Simulation summary

Task: estimate the optB88-vdW result for NbS (niobium monosulfide) [P-6m2].
Answer: formation energy -1.1 eV atom⁻¹

Task: estimate the GGA-PBEsol result for a film with its surfaces parallel to the (001) planes of AlTaO4 (aluminum tantalate) (around 10 Å in thickness).
Answer: a 4.537 Å, b 5.466 Å, average nearest-neighbor distance ⟨dNN⟩ 1.870 Å and thickness t measured between outermost atomic centres 8.983 Å

Task: estimate the PBE+D3(BJ) result for a neutral Hf self-interstitial (Hf(i)) in HfAsI [P3m1] (-1% biaxial strain in the (0001) plane of the ordered structure, 27-atom supercell).
Answer: maximum displacement of a host atom from its unrelaxed position 0.197 Å

Task: estimate the PBE+D3(BJ) result for a nanosheet of Bi5SbSeTe8 [Cm] (2-layer stack).
Answer: average nearest-neighbor distance ⟨dNN⟩ 3.057 Å, thickness t measured between outermost atomic centres 17.62 Å and mean layer spacing 10.10 Å